Computed values

gaseous RuBr2(CO)2⁺, doublet, cation of: dibromodicarbonylruthenium
functional: PBE0-D3(BJ)//ωB97X-D3(BJ)
remark: a ground state's spin is unsure
electronic spin-state splitting E_quartet − E_doublet: 0.20 eV

gaseous IrI3⁻, doublet, anion of: iridium triiodide
functional: ωB97M-V//ωB97X-D3(BJ)
remark: a ground state's spin is unsure
electronic spin-state splitting E_quartet − E_doublet: 0.08 eV

gaseous Mo(CO)2⁻, doublet, anion of: dicarbonylmolybdenum
functional: B2GP-PLYP-D3(BJ)//ωB97X-D3(BJ)
electronic spin-state splitting E_quartet − E_doublet: 0.33 eV

gaseous TaMe2, name: dimethyltantalum
functional: ωB97M-V//ωB97X-D3(BJ)
electronic spin-state splitting E_quartet − E_doublet: 0.21 eV

gaseous NiF(acac)⁺, doublet, cation of: (acetylacetonato)fluoronickel
functional: r2SCAN-D4//ωB97X-D3(BJ)
remark: a ground state's spin is unsure
electronic spin-state splitting E_quartet − E_doublet: 0.04 eV

gaseous TaCl2(OH)⁻, doublet, anion of: dichloro(hydroxo)tantalum
functional: ωB97M-V//ωB97X-D3(BJ)
electronic spin-state splitting E_quartet − E_doublet: 0.26 eV

gaseous RuO2F, name: fluorodioxoruthenium
functional: ωB97M-V//ωB97X-D3(BJ)
electronic spin-state splitting E_quartet − E_doublet: 0.34 eV

gaseous Fe(CO)3⁻, doublet, anion of: tricarbonyliron
functional: PBE0-D3(BJ)//ωB97X-D3(BJ)
remark: a ground state's spin is unsure
electronic spin-state splitting E_quartet − E_doublet: 0.31 eV

gaseous Ti(NEt2)2⁻, doublet, anion of: bis(diethylamido)titanium
functional: PBE0-D3(BJ)//ωB97X-D3(BJ)
electronic spin-state splitting E_quartet − E_doublet: 0.12 eV

gaseous IrCl2(OH)⁺, doublet, cation of: dichloro(hydroxo)iridium
functional: ωB97M-V//ωB97X-D3(BJ)
electronic spin-state splitting E_quartet − E_doublet: 0.38 eV

gaseous WO2⁻, doublet, anion of: tungsten dioxide
functional: ωB97M-V//ωB97X-D3(BJ)
electronic spin-state splitting E_quartet − E_doublet: 0.17 eV

gaseous RhF2(OH)⁻, doublet, anion of: difluoro(hydroxo)rhodium
functional: ωB97M-V//ωB97X-D3(BJ)
electronic spin-state splitting E_quartet − E_doublet: 0.36 eV

gaseous Rh(NH2)⁻, doublet, anion of: amidorhodium
functional: B2GP-PLYP-D3(BJ)//ωB97X-D3(BJ)
electronic spin-state splitting E_quartet − E_doublet: 0.12 eV

gaseous Ru(chd)⁻, doublet, anion of: (1,3-cyclohexadiene)ruthenium
functional: B2GP-PLYP-D3(BJ)//ωB97X-D3(BJ)
electronic spin-state splitting E_quartet − E_doublet: 0.69 eV

gaseous Co(NO)⁺, doublet, cation of: nitrosylcobalt
functional: PBE0-D3(BJ)//ωB97X-D3(BJ)
electronic spin-state splitting E_quartet − E_doublet: 0.26 eV

gaseous Ta(O)H⁺, doublet, cation of: hydridooxotantalum
functional: PBE0-D3(BJ)//ωB97X-D3(BJ)
remark: a ground state's spin is unsure
electronic spin-state splitting E_quartet − E_doublet: 0.11 eV

gaseous Mo(allyl)(CO), name: (allyl)(carbonyl)molybdenum
functional: r2SCAN-D4//ωB97X-D3(BJ)
remark: a ground state's spin is unsure
electronic spin-state splitting E_quartet − E_doublet: 0.04 eV
electronic energy of the sextet relative to the doublet: 0.31 eV

gaseous RuOI2⁺, doublet, cation of: diiodooxoruthenium
functional: r2SCAN-D4//ωB97X-D3(BJ)
electronic spin-state splitting E_quartet − E_doublet: 0.17 eV

gaseous Ir(O)H⁻, doublet, anion of: hydridooxoiridium
functional: ωB97M-V//ωB97X-D3(BJ)
electronic spin-state splitting E_quartet − E_doublet: 0.38 eV

gaseous Ru(C2H4)(CO)⁺, doublet, cation of: carbonyl(ethylene)ruthenium
functional: B2GP-PLYP-D3(BJ)//ωB97X-D3(BJ)
electronic spin-state splitting E_quartet − E_doublet: 0.39 eV

gaseous PtOCl2⁻, doublet, anion of: dichlorooxoplatinum
functional: B2GP-PLYP-D3(BJ)//ωB97X-D3(BJ)
electronic spin-state splitting E_quartet − E_doublet: 0.10 eV

gaseous Zr(OEt), name: ethoxozirconium
functional: PBE0-D3(BJ)//ωB97X-D3(BJ)
electronic spin-state splitting E_quartet − E_doublet: 0.08 eV

gaseous Ir(OH)2, name: dihydroxoiridium
functional: r2SCAN-D4//ωB97X-D3(BJ)
remark: a ground state's spin is unsure
electronic spin-state splitting E_quartet − E_doublet: 0.08 eV

gaseous Mo(O)HCl⁻, doublet, anion of: chlorohydridooxomolybdenum
functional: PBE0-D3(BJ)//ωB97X-D3(BJ)
electronic spin-state splitting E_quartet − E_doublet: 0.05 eV

gaseous Ta(NEt2)2, name: bis(diethylamido)tantalum
functional: r2SCAN-D4//ωB97X-D3(BJ)
electronic spin-state splitting E_quartet − E_doublet: 0.09 eV

gaseous TaEtCl2⁻, doublet, anion of: dichloro(ethyl)tantalum
functional: B2GP-PLYP-D3(BJ)//ωB97X-D3(BJ)
remark: a ground state's spin is unsure
electronic spin-state splitting E_quartet − E_doublet: 0.13 eV

gaseous Mo(CO)3⁺, doublet, cation of: tricarbonylmolybdenum
functional: B2GP-PLYP-D3(BJ)//ωB97X-D3(BJ)
electronic spin-state splitting E_quartet − E_doublet: 0.34 eV

gaseous ZrHCl⁻, doublet, anion of: chlorohydridozirconium
functional: B2GP-PLYP-D3(BJ)//ωB97X-D3(BJ)
electronic spin-state splitting E_quartet − E_doublet: 0.29 eV

gaseous HfCp(NMe2)⁻, doublet, anion of: (cyclopentadienyl)(dimethylamido)hafnium
functional: ωB97M-V//ωB97X-D3(BJ)
electronic spin-state splitting E_quartet − E_doublet: 0.64 eV

gaseous Mo(NH2)4⁻, doublet, anion of: tetraamidomolybdenum
functional: r2SCAN-D4//ωB97X-D3(BJ)
remark: a ground state's spin is unsure
electronic spin-state splitting E_quartet − E_doublet: 0.06 eV

gaseous IrCl2Br2, name: dibromodichloroiridium
functional: ωB97M-V//ωB97X-D3(BJ)
remark: a ground state's spin is unsure
electronic spin-state splitting E_quartet − E_doublet: 0.05 eV

gaseous WF3(OH)⁻, doublet, anion of: trifluoro(hydroxo)tungsten
functional: r2SCAN-D4//ωB97X-D3(BJ)
electronic spin-state splitting E_quartet − E_doublet: 0.20 eV